DFT (PBEsol) predicts that the (1 0 0) surface of LaCoSi (P4/nmm) (10.0 Å film) has a DOS near E_F (about ±0.2 eV) of 0.563 states/eV per atom.
DFT-LDA predicts that the (10-10) surface of HgS (P63mc) (3.7 Å film) has an ionisation energy of 5.6 eV. In experiments on HgS (phase not stated), the ionisation energy is 5.9 eV (photoelectric threshold).
DFT (PBEsol) predicts that Bi_Ge in Ge3Si3N8 (P-6) (1 in 6) (remark: doubtful) has a net spin magnetisation per cell of 0.500 μ_B and a largest local magnetic moment (spin contribution) of 0.098 μ_B.
DFT (PBE) predicts that HfZr5N6 (C2/m) (remark: doubtful: it includes the strain energy of another functional's geometry) has a formation energy per atom of -1.8 eV per atom.
RPBE+D3 gives neutral Zn_i in wurtzite zinc telluride (36-atom cell, Zn-rich) (remark: doubtful: it includes the strain energy of another functional's geometry) an E_f of 1.6 eV.
DFT (PBEsol) gives the (0001) surface of hcp cobalt (17.8 Å film) a specific surface energy of 2.5 J m⁻². When Co (β (HCP), P63/mmc) is measured, the mean surface energy is 2.1 J/m².
DFT (PBE) gives Ba2SrPbSn4O12 (I4/mmm) a mean atomic volume of 14 Å³ per atom.
PBE+D3(BJ) predicts that an atomically thin sheet of In2SeS (P3m1) (3 layers) has a cleavage energy E_cl of 0.3 J m⁻².
DFT (r2SCAN) predicts that Hg_In in Sr2Pd2In (P-1) (1 in 6) has a cell parameter a of 6.037 Å, a cell parameter along the b axis of 6.044 Å, a lattice constant c of 8.343 Å, an average distance from the dopant site to its 4 nearest neighbors of 2.851 Å and a ΔV/V (per-atom volumes) of -0.365 %.
DFT (PBE) gives Cu substituting for Ni in NiS (R-3m) (1 in 14) a cell parameter a of 3.360 Å, a lattice constant c of 8.240 Å, an average distance from the dopant site to its 6 nearest neighbors of 2.473 Å and a ΔV/V (per-atom volumes) of 0.625 %.
SCAN gives the (11-20) surface of anti-CdCl2-type cesium oxide (R-3m) (8.2 Å film) an E_vac − E_CBM of 1.0 eV. Measurements on Cs2O (R-3m) find an electron affinity of 0.6 eV.
DFT-LDA predicts that neutral Ge_N (site 2 of 2) in beta-germanium nitride (28-atom cell, Ge-rich) (remark: doubtful: it includes the strain energy of another functional's geometry) has an E_f of 3.7 eV.
vdW-DF-C09 gives the (001) surface of FeB-type MnB (Pnma) (4.1 Å film) (remark: doubtful) a WF of 4.9 eV.
hybrid DFT (HSE06) gives a neutral Mg-on-I antisite in a sheet of MgI2 (36-atom cell) a calculated largest eigenvalue gap in the neighborhood of the Fermi level of 1.709 eV, a calculated energy of the lowest unoccupied state relative to the highest occupied state of 1.349 eV, a net spin magnetisation per cell of 1 μ_B and a largest local magnetic moment (spin contribution) of 0.089 μ_B.
DFT (PBE) gives the (11-20) surface of MgZn3O4 (P3m1) (8.2 Å film) an E_vac − E_CBM of 4.2 eV.
DFT (PBEsol) predicts that the (0 0 1) surface of CrB-type molybdenum monoboride (7.7 Å film) has a DOS near E_F (about ±0.2 eV) of 0.681 states/eV per atom.
DFT (PBE) predicts that neutral Cu_i in tantalum pentoxide (Ta2O5) (Cmmm) (under +1.5% of biaxial strain in the (001) plane, 42-atom cell) has a greatest distance moved by any host atom of 0.155 Å.
DFT (r2SCAN) predicts that neutral N_i in chalcopyrite beryllium silicon nitride (I-42d) (32-atom cell) has a net spin magnetisation per cell of 1 μ_B.
r2SCAN+SOC gives the (1 0 0) surface of ZrTiSi2 (Pmn21) (5.5 Å film) (remark: doubtful: it includes the strain energy of another functional's geometry) a specific surface energy of 1.9 J m⁻².
PET-OMAD-S (machine-learned potential) gives AlGaH6 (Imma) a transverse acoustic velocity v_T in polycrystalline form of 4.010 km/s and a Debye temperature (elastic) of 570.6 K.
PBE+D3(BJ) gives an atomically thin sheet of 3R-tungsten disulfide (2 layers) a hole effective mass m_h* harmonically averaged over directions of 0.892 m_0.
r2SCAN+rVV10 gives the (11-20) surface of NiTeSe (P3m1) (5.5 Å film) a DOS near E_F (about ±0.2 eV) of 0.636 states/eV per atom.
DFT (PBEsol) predicts that the (10-10) surface of Pt2Al3 (P-3m1) (14.6 Å film) has a mean nearest-neighbour (NN) spacing of 2.490 Å, a separation of the film's two opposite outermost atomic planes of 13.12 Å and a shortest interatomic distance of 2.440 Å.
DFT (PBE) predicts that C_N in Ge2SiN4 (I-42d) (1 in 16) has a net spin magnetisation per cell of 0.999 μ_B and a largest local magnetic moment (spin contribution) of 0.360 μ_B.